RhAlO2 (space group R-3m, rhombohedral), (01-12)-oriented surface | r²SCAN | work function 4.57 eV